[B3LYP-D4/C-PCM] second transition state in the aqueous cleavage of the Si-F bond of SiH3-F by water (helped by HF), 3 further explicit waters, etchant at 1 mol/L, associative path; at this point: Si-F breaks and 5 H transfers: Si-F distance (bond to the leaving group) = 2.181 Å, magnitude of the imaginary frequency = 212 cm-1
[ωB97X-D3(BJ)] transition state of the gas-phase ligand exchange IrF6 + SiH3N(CH3)2 → Ir(N(CH3)2)F5 + SiH3F, on the doublet potential energy surface: Si-F distance (forming bond) = 1.80 Å, Si-F Mayer bond order (forming bond) = 0.60
[B3LYP-D4/C-PCM] second transition state in the aqueous cleavage of the Si-F bond of Si(OSiH3)3-F (a cluster model of fluorinated SiO2) by water (helped by HF), 3 further explicit waters, etchant at 1 mol/L, associative path; at this point: Si-F breaks: Si-F distance (bond to the leaving group) = 2.088 Å, magnitude of the imaginary frequency = 128 cm-1
[PBE0-D3(BJ)] gaseous SiF(OMe)3: Si-F distance (centre to ligand) = 1.598 Å, Si-O distance (centre to ligand) = 1.613 Å, intrinsic atomic orbital charge on the central Si = 1.91 e, Bader charge on the central Si = 3.29 e
[B3LYP-D4/C-PCM] the intermediate in the aqueous cleavage of the Si-F bond of SiH3-F by acid hydrolysis with H3O⁺, 3 further explicit waters, etchant at 1 mol/L, associative path; at this point: adduct: Si-F distance (bond to the leaving group) = 1.681 Å, Si-O distance (new bond) = 2.274 Å, angle between the new bond and the bond to the leaving group = 178 degrees
[ωB97X-D3(BJ)] the gas-phase abstraction SiF4 + H → SiF3 + HF: Si-F distance (reacting bond in the first reactant) = 1.57 Å, Si-F Mayer bond order (reacting bond in the first reactant) = 1.20, Hirshfeld charge on the Si in the first reactant = 0.69 e
[ωB97X-D3(BJ)] gaseous SiF3(NiPr2), name: (diisopropylamino)trifluorosilane: Si-F distance (center to ligand) = 1.586 Å, Si-N distance = 1.673 Å, smallest F-Si-F angle = 105 degrees, largest F-Si-F angle = 108 degrees, smallest F-Si-N angle = 111 degrees, largest F-Si-N angle = 115 degrees
[PBE0-D3(BJ)] gaseous SiF3(NEtMe): Si-F distance (centre to ligand) = 1.577 Å, Si-N distance (centre to ligand) = 1.672 Å, intrinsic atomic orbital charge on the central Si = 1.98 e, Bader charge on the central Si = 3.29 e
[ωB97X-D3(BJ)] gaseous SiF(NH2)3⁺, doublet, cation of: triaminofluorosilane: Si-F distance = 1.571 Å, shortest Si-N distance (center to ligand) = 1.659 Å, longest Si-N distance (center to ligand) = 1.736 Å, smallest F-Si-N angle = 106 degrees, largest F-Si-N angle = 123 degrees, smallest N-Si-N angle = 94 degrees
[B3LYP-D4/C-PCM] the second transition state in the aqueous cleavage of the Si-F bond of Si(OH)2F-F by water, 3 further explicit waters, in pure water, associative path; at this point: H transfer: Si-F distance (bond to the leaving group) = 1.692 Å, magnitude of the imaginary frequency = 272 cm-1
[B3LYP-D4/C-PCM] second transition state in the aqueous cleavage of the Si-F bond of Si(SiH3)3-F (a cluster model of silicon after a halogen's etch) by HO2⁻ (keeping its O-O bond), 3 further explicit waters, etchant at 1 mol/L, associative path; at this point: Si-F breaks: Si-F distance (bond to the leaving group) = 2.192 Å, magnitude of the imaginary frequency = 115 cm-1
[ωB97X-D3(BJ)] post-reactive complex for HfF4 + Si2H6 → Hf(SiH3)F3 + SiH3F (silylation, gas phase), spin singlet: Si-F distance (bond that the reaction forms) = 1.66 Å, Si-F Mayer bond order (bond that the reaction forms) = 0.85
[ωB97X-D3(BJ)] gaseous SiFCl2Br⁺, doublet, cation of: bromodichlorofluorosilane: Si-F distance = 1.552 Å, shortest Si-Cl distance (center to ligand) = 1.955 Å, longest Si-Cl distance (center to ligand) = 2.022 Å, Si-Br distance = 2.275 Å, smallest Br-Si-Cl angle = 84 degrees, largest Br-Si-Cl angle = 114 degrees
[B3LYP-D4/C-PCM] first intermediate in the aqueous cleavage of the Si-F bond of Si(OSiH3)3-F (a cluster model of fluorinated SiO2) by water (helped by F⁻), 3 further explicit waters, etchant at 1 mol/L, associative path; at this point: adduct: Si-F distance (bond to the leaving group) = 1.736 Å